At the r2SCAN ΔSCF on r2SCAN+rVV10 geometries level, a surface O atom (bonded to Si, and to Si of the adsorbate; 0.8 Å below the adsorbate-free surface's top heavy atom) beside reacted SiMe3(NMe2) (split into C3H9Si (on O) and C3H9N (with CH3 from the slab, with no bond to the surface)) on α-cristobalite SiO$_2$(101) surface with 4.9 OCH$_3$ groups per nm² (coverage 0.61 per nm²) (remark: its lab check passed, but had no case like this; other products may be lower) shows an E$_B$(O 1s) (adsorbate-free surface E$_{vac}$ = 0, calibrated to one experimental line) of 536.47 eV, a XPS chemical shift of O 1s from the substrate component of -0.38 eV, an initial-state component of the O 1s binding energy shift with respect to the substrate line of -0.36 eV and an O 1s XPS shift due to final-state effects, measured from the substrate's own peak of -0.02 eV. According to DFT (r2SCAN), a Ga atom (neighbours O at 1.82, 1.87 and 1.90 Å; H at 1.65 Å; nearest metal In at 3.23 Å; 1.65 Å from the defect) at an O vacancy holding two H (charge +2; as one H on metal and a hydroxyl; the missing O was bonded to 2 In, 1 Ga and 1 Zn; nearest metals Zn at 1.8 Å, Ga at 1.9 Å, In at 2.8 Å, In at 2.8 Å and In at 3.2 Å) in non-crystalline In–Ga–Zn oxide with [In]:[Ga]:[Zn] = 3:2:1 (remark: not checked against measurements; a learned potential made the glass; without the cell's charged background, about 0.2 eV higher per unit of positive charge; with the core hole its sign may differ) has an initial-state chemical shift of the Ga 1s binding energy from its mean in the defect-free film of 0.48 eV and a change in the atom's initial-state Ga 1s binding energy on introducing the defect of 0.47 eV. According to PBE0-D3(BJ)//ωB97X-D3(BJ), the gas-phase abstraction IrCl(CO)3 + SiH3 → Ir(CO)3 + SiH3Cl (remark: the same calculation in ωB97M-V missed its lab check on transition metals' reaction enthalpies; strong spin-orbit coupling is left out) has a H(products) − H(reactants) at 298 K of -67.3 kJ/mol. At the DFT (r2SCAN) level, an O atom (bonded to 2 In and 3 Zn; 3.08 Å from the defect) at an O vacancy with one H 4.4 Å away (charge -1; as H on metal; the missing O was bonded to 2 In and 2 Zn; the metals nearest to the vacant site are In at 1.8 Å, In at 2.0 Å, Zn at 2.2 Å, Zn at 3.2 Å and In at 3.5 Å) in a-In-Zn-O (cation ratio In:Zn = 2:1) (remark: such values missed their lab check; a learned potential made the glass; the structure isn't a minimum in HSE06; it may ionize in a larger cell; metals trap two of the electrons, and in HSE06 such forms are almost never as stable as charge +1; the sign means little, as η is near 1) shows a ¹⁷O quadrupolar coupling constant C_Q of 1.85 MHz and an EFG asymmetry parameter η of 0.97. At the one-shot HSE06 on r2SCAN+rVV10 orbitals and geometries level, a vacuum-separated Hf$_{0.5}$Zr$_{0.5}$O$_2$ (100) slab containing 8 cation planes and constructed from the tetragonal structure (space group P42/nmc) (indexed on a 3.6 × 3.6 × 5.2 Å cell, Hf and Zr in alternate planes, with 3 NH3 taken up on each face per 37 Å² cell) (remark: not checked against measurements; the bare film is only metastable) shows a ΔE$_{ads}$ per NH$_3$ vs. the bare slab (exothermic if negative) of -0.923 eV. According to hybrid DFT (HSE06), S on N's site next to interstitial H in BN (F-43m) (charge +1, spin 1/2, about Cs symmetry, nucleus: N with 1 H at 1.03 Å and 3 B at 1.53 to 1.54 Å, 2.37 Å from the atom with the most spin) (remark: this charge is never the stable one) has a ¹⁴N HFC principal value A$_{ii}$ (lowest in magnitude) of 41.6 MHz, a principal component of A(¹⁴N) with the second-largest magnitude of 41.6 MHz, a principal ¹⁴N hyperfine coupling constant of largest magnitude of 74.1 MHz and a core polarisation term of the ¹⁴N isotropic HFCC of -10.3 MHz. At the r2SCAN+rVV10//rev-vdW-DF2 level, Rh(cyclo[CCH$_2$CH$_2$CHCHCH$_2$CH$_2$CH]) adsorbed on Rh(100) (remark: the same calculation in rev-vdW-DF2 missed its lab check) shows an E$_f$ [reference phases: Rh(s), CH$_4$(g), H$_2$(g)] of 7.24 eV. At the transition-state theory on PBEsol with r2SCAN+rVV10's prefactor level, an individual Co adatom on Au(111) at +3% (tensile) in-plane biaxial strain (remark: not checked against measurements) shows a per-path rate constant for hopping in the lowest-barrier direction at 25 °C of 4.7e+10 s⁻¹ and a per-path rate constant for hopping in the lowest-barrier direction at 100 °C of 1.1e+11 s⁻¹. At the r2SCAN+rVV10 level, the etch step (*Ge)(*GeH)2Ge• + SF4(g) → (*Ge)(*GeH)2GeF + SF3(g) (the dangling bond taking F from SF4) on hydrogen-terminated germanium (110) with one Ge-H bond per top-layer atom (1.36 nm² cell) (remark: its k-points omit Γ, so the gap may be too wide) shows a calculated thin-slab energy gap before the reaction step, taking surface states into account of 0.81 eV and a calculated E$_g$ of the thin slab at the TS, surface states included of 0.81 eV. At the harmonic transition-state theory on RPBE//rev-vdW-DF2 level, the reaction Mo(PhEt)2* → Mo(PhEt)* + PhEt* on Mo(110) precovered with 0.6 PhEt per nm² (1.75 nm² cell, PhEt: ethylbenzene) (remark: the path may rise further; any barrier to entering the layer is left out; only an estimate, as no saddle converged; may be too fast, as any rise to the separated fragments isn't counted) shows a log10 γ (reaction probability per gas-phase collision with the surface, no blocking by the layer, 300 °C) of -19.5. According to harmonic transition-state theory on rev-vdW-DF2, the reaction Ru(dmbd)(CO)3* → Ru(dmbd)(CO)2* + CO* on Al-terminated RuAl(100) precovered with 6.2 CH3 per nm² (1.61 nm² cell, dmbd: 2,3-dimethylbutadiene) (remark: this method missed its lab check on clean surfaces' barriers; the barrier may be too high, as the path starts above the reactants' lowest state; a lower path may have been missed; DFT didn't follow the whole path; may be too fast, as any rise to the separated fragments isn't counted) has a log10(k$_1$/s⁻¹), forward step, T = 200 °C of -2.0, a log10(k$_1$/s⁻¹), forward step, T = 300 °C of 0.3, a log10(k$_1$/s⁻¹), forward step, T = 400 °C of 1.9 and a log10 γ (reaction probability per gas-phase collision with the surface, no blocking by the layer, 300 °C) of -12.8. According to DFT (r2SCAN), Mg on Zn's site next to Si on Zn's site in wurtzite ZnO (P63mc) (charge +2, Cs symmetry, local vibrational mode: the 8th highest of 9 found about its light atoms, in a phonon gap) (remark: further local modes may be missing) has a kinetic energy distribution (KED) fraction for the Mg atom in the defect of 0.38, a fractional contribution to the kinetic energy of the mode from one oxygen atom located 1.96 Å from the defect magnesium of 0.10, a fraction of the mode's kinetic energy on a nearby Zn atom of 0.08, a proportion of the vibrational mode's kinetic energy carried by an O neighbour 1.94 Å away from the Mg of the defect (greater share of 2 such neighbours) of 0.04, a KE(O)/KE(mode) for O at 1.94 Å from defect Mg (lower ratio of 2 such atoms) of 0.03 and a fractional contribution to the kinetic energy of the mode from one oxygen atom located 1.66 Å from the defect silicon of 0.02. According to rev-vdW-DF2, an ordered monolayer of the sulfonic acid C8H18O3S (R-SO3H → RSO3* + H*, R = octyl, H* on a surface anion) on bare rutile SnO2(110) (3.11 molecules per nm², 2 per cell) (remark: sensitive to the slab's thickness) has a tail gauche bond count of 0 per cell, a mean molecule–substrate bond count of 1.5 per molecule and an avg. bond length, adsorbate O to substrate Sn of 2.15 angstrom. At the DFT (r2SCAN) level, layered hexagonal ZnO alloyed with Na and Al (8.33% and 8.33% of the cation sublattice, respectively), flat layers imposed (stress-free, one quasi-random Zn40Na4Al4O48 cell) (remark: the same calculation in HSE06 missed its lab check) shows a calculated band gap (counting any defect levels) of 1.4 eV. At the rev-vdW-DF2 level, the reaction Ni(tmeda)Cl* + AlH(CH3)2Cl* → NiH(tmeda)Cl* + Al(CH3)2Cl* on Al-terminated Ni2Al3(10-11) (tmeda: tetramethylethylenediamine) (remark: this method puts whole depositions too far uphill) shows a reaction energy with each species adsorbed separately of -0.03 eV. According to DFT (r2SCAN), an O atom (bonded to 3 Ga; 3.09 Å from the defect) at an O vacancy (charge +2; the missing O was bonded to 4 Ga; nearest metals Ga at 2.1 Å, Ga at 2.1 Å, Ga at 2.3 Å, Ga at 2.4 Å and Ga at 3.1 Å) in amorphous Ga$_2$O$_3$ (a-Ga$_2$O$_3$) (remark: such values missed their lab check; a learned potential made the glass) has a ¹⁷O quadrupolar coupling constant C_Q of 6.90 MHz and an EFG asymmetry parameter η of 0.48. According to transition-state theory on HSE06//r2SCAN+rVV10 with r2SCAN+rVV10's prefactor, Ge/GaN(10$\bar{1}$0) (single adatom, bare surface) (remark: the same calculation in r2SCAN+rVV10 missed its lab check on barriers; the adatom is metastable, as it's lower once it enters or rearranges the surface; assumes that the spin changes freely along the path; the prefactor is assumed, and may be tenfold off) has a single-path hopping rate in the second most favorable direction at 25 °C of 1.5e-18 s⁻¹, a single-path hopping rate in the second most favorable direction at 100 °C of 2e-12 s⁻¹, a single-path hopping rate in the second most favorable direction at 250 °C of 1.9e-05 s⁻¹ and a single-path hopping rate in the second most favorable direction at 400 °C of 0.14 s⁻¹. At the r2SCAN+rVV10 level, antipolar ZrO$_2$ (orthorhombic, Pbca, No. 61) with site occupancies of 6.25% La (cation) and 3.12% Cl (anion) (stress-free, one quasi-random Zr30La2O62Cl2 cell) shows an effective coordination number around La of 7.1, a mean bond distance of La to its bonded neighbours of 2.414 angstrom, an effective coordination number around Zr of 6.6, a mean bond distance of Zr to its bonded neighbours of 2.155 angstrom, an effective coordination number around O of 3.4 and a mean bond distance of O to its bonded neighbours of 2.158 angstrom. According to RPBE on rescaled rev-vdW-DF2 geometries, O penetration into stepped Ir(211) (the most weakly bound atom of an adsorbed layer of 15.1 O atoms/nm² (11 per cell), with the others left on the surface, from its most stable site on the surface to that up to 2.15 Å deep) (remark: not checked against measurements) has a zero-point-exclusive overall barrier height of 2.36 eV. At the r2SCAN+rVV10 level, a vacuum-separated ZrO$_2$ (101) slab containing 6 cation planes and constructed from the tetragonal structure (space group P42/nmc) (indexed on a 3.6 × 3.6 × 5.2 Å cell, 1×2 cell, bare, doped with 2 Al for Zr and 1 O vacancy per 91 Å² cell, dopants in the outermost cation layer) (remark: not checked against measurements) shows an average effective coordination number of Al of 4.0, an average bond length around aluminum of 1.790 angstrom, a ⟨q$_{Bader}$⟩ of Al of 2.48 e, a closest Al···Al contact distance of 4.43 angstrom, a shortest Al–vacancy distance d(Al–V_O) of 2.41 angstrom and a mean change in the vectors of bonds distant from the dopant sites of 0.01 angstrom. According to PBEsol on r2SCAN geometries, Pd migration by the vacancy mechanism in Ru2Al3 (I4/mmm) (on Ru's site, paired with a vacancy of Ru, rich limits set by the pure elements or spontaneous vacancies, ignoring other compounds) (remark: the same calculation in r2SCAN missed its lab check; an upper bound; diffusion in real samples may be far faster) has an activation energy of diffusion with equilibrium vacancies, Ru-rich of 5.57 eV and an activation energy of diffusion with equilibrium vacancies, Al-rich of 3.89 eV. At the PBEsol on rescaled r2SCAN geometries level, a suspended 0.59 nm diameter [001]-oriented nanowire of W$_2$N (I4$_1$/amd, tetragonal) (18 atoms per repeat, as W12N6) (remark: not checked against measurements) shows an excess energy with respect to bulk at 0 K of 1.488 eV/atom and an excess energy per unit nominal surface area at 0 K of 2.95 J/m^2. At the DFT (r2SCAN) level, an O atom (bonded to 1 Ga and 2 Zn; 2.64 Å from the defect) at an O vacancy with one H 4.3 Å away (charge -1; as H on metal; the missing O was bonded to 2 In and 2 Zn; the metals nearest to the vacant site are In at 1.7 Å, Zn at 1.9 Å, Zn at 2.0 Å, Zn at 2.6 Å and Zn at 3.3 Å) in non-crystalline In–Ga–Zn oxide with [In]:[Ga]:[Zn] = 1:1:2 (remark: such values missed their lab check; a learned potential made the glass; it may ionize in a larger cell; metals trap two of the electrons, and in HSE06 such forms are almost never as stable as charge +1; includes a lasting rearrangement of the glass) shows a ¹⁷O quadrupolar coupling constant C_Q of -4.42 MHz and an EFG asymmetry parameter η of 0.55. At the ωB97X-D3(BJ) level, gaseous Ir(CH3O)(acac)2 (acac: acetylacetonate) shows an electric dipole moment of 3.73 D.